CaPtN [P4$_{2}$/mmc] was studied in PBEsol, where its bulk resistivity at room temperature equals 5.2 μΩ·cm.

In experiments on Au (fcc, Fm-3m), the resistivity is 2.35 μΩ cm (293 K). Within PBEsol, hcp Au [P6$_{3}$/mmc] (started as hcp) (remark: doubtful: two programs disagree under PBEsol) is found to have a bulk resistivity at room temperature of 2.9 μΩ·cm.